Computed values

An O atom (bonded to 4 In; 3.27 Å from the defect) at an O vacancy with one H 4.4 Å away (charge -1; as H on metal; the missing O was bonded to 2 In and 2 Zn; the metals nearest to the vacant site are In at 1.8 Å, In at 2.0 Å, Zn at 2.2 Å, Zn at 3.2 Å and In at 3.5 Å) in a-In-Zn-O (cation ratio In:Zn = 2:1) was studied in LAK on r2SCAN geometries (remark: such values missed their lab check; a learned potential made the glass; the structure isn't a minimum in HSE06; it may ionize in a larger cell; metals trap two of the electrons, and in HSE06 such forms are almost never as stable as charge +1), where its ¹⁷O C_Q equals 1.45 MHz.